## polar orthorhombic (Pca21) ZrO2 with Mg on 3.12% of the cation sites and compensating vacancies on 1.56% of the O sites, (001) film at -2% biaxial strain, one quasi-random Zr31MgO63 cell, lowest unconstrained path found for polarization reversal in 32 formula units
r²SCAN+rVV10 results
volume per cation site (at the transition state): 33.01 Å³
calculated band gap (at the transition state): 4.03 eV

## beta-Si$_3$N$_4$, Pt interstitial (Pt$_{i}$), net spin 0 μB at charge +2 and 1 μB at charge +1
DFT-r2SCAN results
remark: the spin is unsure; a lower electronic state was found; such values missed their lab check
emission width at 0 K (electron capture at charge +2): 0.62 eV

## perovskite-phase SrHfO$_3$ with 1 scandium and 1 tantalum co-substituted for hafnium in every 8 formula units, lowest arrangement found, stress-free, space group P-1, pseudocubic axes a ≤ b ≤ c
r²SCAN+rVV10 results
remark: this method missed its lab check
soft-mode frequency along a: 136 cm-1
soft-mode frequency along b: 139 cm-1
soft-mode frequency along c: 139 cm-1
soft-mode share of the ionic permittivity along a: 0.20
soft-mode share of the ionic permittivity along b: 0.13
soft-mode share of the ionic permittivity along c: 0.11

## non-crystalline InGaZnO$_4$ with 6.9 surface OH per nm², reaction O-Ta(NMe2)4* + H2O → O-Ta(NMe2)3(OH)* + HNMe2 (co-reactant's ligand exchange; following O-H* + Ta(NMe2)5 → O-Ta(NMe2)4* + HNMe2; the grafted Ta is bonded to two O of the surface), 1.16 nm² cell
transition-state theory on HSE06-D3(BJ)//r²SCAN+rVV10 results
remark: r2SCAN+rVV10 missed its lab check on barriers; a higher saddle may lie on the way; a lower path may exist; one patch of a glass that a learned potential made; the barrier may be largely the molecule's release from another site
log10 of the rate constant of crossing the barrier in s⁻¹ (from the adsorbed state, 300 °C): 0.1
log10 of the rate constant of crossing the barrier in s⁻¹ (from the adsorbed state, 400 °C): 2.0

## the gas-phase dissociative ionization e⁻ + Sb(CF3) → Sb⁺ + CF3 + 2 e⁻
ωB97M-V//ωB97X-D3(BJ) results
remark: not checked against measurements; an atom's spin-orbit lowering may be too small
thermochemical threshold energy at 0 K: 10.71 eV

## reaction MoH2(Cp)* → MoH(Cp)* + H* on Mo/N-terminated β-Mo2N(001)
optB88-vdW//rev-vdW-DF2 results
remark: this method puts whole depositions too far uphill
reaction energy (each species adsorbed separately): 0.23 eV

## the gas-phase reaction cyclo[CH(CH2CH3)CH2CH2CH2CH2] → cyclo[CH(CH2)CH2CH2CH2CH2] + CH3
rev-vdW-DF2//PBE0-D3(BJ) results
remark: not checked against measurements
reaction enthalpy at 298 K: 365.4 kJ/mol

## gaseous Se(iPr)Cl, name: chloro(isopropyl)selenium
ωB97X-D3(BJ) results
Se-C distance (center to ligand): 1.951 Å
Se-Cl distance: 2.160 Å
C-Se-Cl angle: 98 degrees

## methylated amorphous SiO$_2$ as a model for SiOCH, with 2.8 Si–CH$_3$ nm⁻² and 1.4 OH nm⁻², reaction [C2H3O2]* + Ru(dmbd)(CO)3 → [C2H3O2]Ru(dmbd)(CO)2* + CO (Ru(dmbd)(CO)3 = tricarbonyl(2,3-dimethylbutadiene)ruthenium) at a full inhibitor layer of acetic acid (bound by AcOH + OH* → C2H3O2* + H2O; 0.7 per nm²), 1.45 nm² cell
HSE06-D3(BJ)//r²SCAN+rVV10 results
remark: not checked against measurements; one patch of a glass that a learned potential made; the slab may have a lower form
reaction energy (from the separated reactants to the adsorbed products): 1.05 eV
reaction energy (from the separated reactants to the separated products): 0.95 eV

## cyclo[CCCHCHCH]* → CHCHCHCC* on Mo(111)
harmonic transition-state theory on RPBE//rev-vdW-DF2 results
log10 of the forward rate constant in s⁻¹ (200 °C): 3.4
log10 of the forward rate constant in s⁻¹ (300 °C): 5.2
log10 of the forward rate constant in s⁻¹ (400 °C): 6.4
log10 of the backward rate constant in s⁻¹ (300 °C): 3.1

## an isolated pair of neutral Rb and Ag atoms, lowest electronic state found, relative to the separate atoms
scalar-relativistic r²SCAN results
remark: not checked against measurements
interaction energy (2.2 Å apart): 0.402 eV
interaction energy (2.4 Å apart): -0.627 eV
interaction energy (2.6 Å apart): -1.169 eV

## atomic C adlayer on Al/Ni-terminated NiAl(110), 0.94 nm² cell
r²SCAN+rVV10//rev-vdW-DF2 results
remark: not checked against measurements
mean formation energy per adsorbate (1.1 per nm², against CH4(g) and H2(g)): 2.08 eV
mean formation energy per adsorbate (4.3 per nm², against CH4(g) and H2(g)): 2.48 eV

## single As adatom on clean InAs(110)
transition-state theory on HSE06//r²SCAN+rVV10 with r²SCAN+rVV10's prefactor results
remark: the same calculation in r2SCAN+rVV10 missed its lab check on barriers; probably depends on the cell's size
rate per path of hopping in the easiest direction (25 °C): 1.4e-05 s⁻¹
rate per path of hopping in the easiest direction (100 °C): 0.043 s⁻¹
rate per path of hopping in the easiest direction (250 °C): 420 s⁻¹
rate per path of hopping in the easiest direction (400 °C): 69000 s⁻¹

## neutral Cr atom interacting with a neutral Sb atom in vacuum, lowest electronic state found, relative to the separate atoms
scalar-relativistic MP2 results
remark: not checked against measurements
interaction energy (1 Å apart): 166.9 eV
interaction energy (1.1 Å apart): 111.1 eV
interaction energy (1.2 Å apart): 71.54 eV
interaction energy (1.3 Å apart): 48.04 eV
interaction energy (1.4 Å apart): 31.86 eV
interaction energy (1.5 Å apart): 21.03 eV

## tetragonal (P42/nmc) HfO$_2$:Sr with Sr at a cation-site fraction of 6.25% and compensating V_O at an O-site fraction of 3.12%, clamped to the polar phase's (001) plane at 0% biaxial strain, in its own lowest orientation, one quasi-random Hf30Sr2O62 cell
DFT-PBEsol results
remark: the same calculation in r2SCAN+rVV10 missed its lab check; the tetragonal cell is distorted, and is tetragonal only on average
mean static permittivity (at fixed strain): 28.4
static permittivity normal to the film (at fixed strain, with its fourfold axis in the film's plane): 30.1
lowest principal static permittivity (at fixed strain): 24.6
middle principal static permittivity (at fixed strain): 29.5
highest principal static permittivity (at fixed strain): 31.1

## reaction of TaF$_5$ with SiH$_2$Cl$_2$ to form Ta(SiHCl$_2$)F$_4$ and HF in the gas phase
ωB97M-V//ωB97X-D3(BJ) results
remark: not checked against measurements; the saddle lies below the separated products
activation enthalpy at 298 K (from separated reactants, singlet path): 173.8 kJ/mol